First-principles data

At the rev-vdW-DF2 level, C2H4(a) → CH2CH(a) + H(a) on the Rh(100) facet shows a transition-state C–H bond length for the bond being broken of 1.56 Å, a magnitude of the imaginary vibrational wavenumber at the saddle point, slab kept rigid of 851 cm-1, a net Bader charge of the adsorbate at the transition state of -0.24 e and a ΔE_ZPE‡ for the forward reaction of -0.17 eV.

At the rev-vdW-DF2 level, CH3CH2CH2CH(a) → CH3CH2CH2C(a) + H(a) on the Ir(100) facet shows a transition-state C–H bond length for the bond being broken of 1.35 Å, a magnitude of the imaginary vibrational wavenumber at the saddle point, slab kept rigid of 80 cm-1, a net Bader charge of the adsorbate at the transition state of -0.21 e and a ΔE_ZPE‡ for the forward reaction of -0.14 eV.

According to rev-vdW-DF2, the reaction Co(Me-amd)2* → Co(CH3NC(CH2)NCH3)(Me-amd)* + H* on Si-terminated CoSi2(111) precovered with 6.1 I per nm² (1.49 nm² cell, Me-amd: N,N'-dimethylacetamidinate) (remark: the surface itself rearranges; the search may have missed a lower arrangement of the layer) has a transition-state C–H bond length for the bond being broken of 1.69 Å, a magnitude of the imaginary vibrational wavenumber at the saddle point, slab kept rigid of 1236 cm-1, a net Bader charge of the adsorbate at the transition state of -0.04 e and a ΔE_ZPE‡ for the forward reaction of -0.16 eV.

According to rev-vdW-DF2, the reaction NiCp2* → Ni(cyclo[CCHCHCHCH])(Cp)* + H* on Ni/Si-terminated NiSi(010) (axes b < a < c) has a transition-state C–H bond length for the bond being broken of 1.68 Å, a magnitude of the imaginary vibrational wavenumber at the saddle point, slab kept rigid of 438 cm-1, a net Bader charge of the adsorbate at the transition state of -1.01 e and a ΔE_ZPE‡ for the forward reaction of -0.17 eV.

According to rev-vdW-DF2, the reaction Ni(CH2CHCH2)(Cp)* → Ni(cyclo[CCHCHCHCH])(CH2CHCH2)* + H* on Al/Ni-terminated NiAl(110) precovered with 2.1 CH3CH(CH2)CH3 per nm² (0.94 nm² cell) has a transition-state C–H bond length for the bond being broken of 1.61 Å, a magnitude of the imaginary vibrational wavenumber at the saddle point, slab kept rigid of 955 cm-1, a net Bader charge of the adsorbate at the transition state of -0.30 e and a ΔE_ZPE‡ for the forward reaction of -0.19 eV.

According to rev-vdW-DF2, CH3CH2OH* → CH2CH2OH* + H* on Ru(0001) already carrying 2.0 × 10¹⁴ CH2CHCHCH2/cm² (1.02 nm² cell) has a transition-state C–H bond length for the bond being broken of 1.50 Å, a magnitude of the imaginary vibrational wavenumber at the saddle point, slab kept rigid of 951 cm-1, a net Bader charge of the adsorbate at the transition state of -0.20 e and a ΔE_ZPE‡ for the forward reaction of -0.15 eV.

According to rev-vdW-DF2, CH3CH2OH(a) → CH3CHOH(a) + H(a) on the Mo(110) surface with a preadsorbed iodine density of 5.3 atoms/nm² (1.12 nm² cell) (remark: the barrier may be too high, as the path starts above the reactants' lowest state) has a transition-state C–H bond length for the bond being broken of 1.69 Å, a magnitude of the imaginary vibrational wavenumber at the saddle point, slab kept rigid of 775 cm-1, a net Bader charge of the adsorbate at the transition state of -0.33 e and a ΔE_ZPE‡ for the forward reaction of -0.25 eV.

At the rev-vdW-DF2 level, the reaction CH3* → CH2* + H* on Al-terminated Al3Ta(110) precovered with 8.6 CH3 per nm² (1.4 nm² cell) (remark: the layer has a lower arrangement that the search missed; the layer rearranges into a higher form than its reference, and a lower one may exist; a lower path, on which other bonds change too, may exist; the barrier may be too low, as DFT didn't follow the whole path) shows a transition-state C–H bond length for the bond being broken of 1.76 Å, a magnitude of the imaginary vibrational wavenumber at the saddle point, slab kept rigid of 642 cm-1 and a ΔE_ZPE‡ for the forward reaction of -0.14 eV.

At the rev-vdW-DF2 level, the reaction CpH* → (Cp)* + H* on Si-terminated HfSi(210) (axes b < c < a) (remark: the saddle is mainly another motion than the bond's breaking) shows a transition-state C–H bond length for the bond being broken of 1.13 Å, a magnitude of the imaginary vibrational wavenumber at the saddle point, slab kept rigid of 199 cm-1, a net Bader charge of the adsorbate at the transition state of -0.40 e and a ΔE_ZPE‡ for the forward reaction of -0.03 eV.